Simulation summary

crystal, symmetry, theory, B0 [GPa]
FeCo2Cu, P4/nmm, r²SCAN, 187